First-principles data

Formula	System	Functional	Remark	Separation of the silver atom from its closest neighbor [Å]
silver interstitial in amorphous La2O3	defect charge 0, energetically preferred site of each cell, arithmetic mean over cells	r2SCAN meta-GGA	this method missed its lab check; a learned potential made the glass	2.25